Simulation summary

DFT-LDA run on copper(I) dicyanamide [Cmcm] (remark: doubtful: it includes the strain energy of another functional's geometry) finished: formation energy = 0.28 eV/atom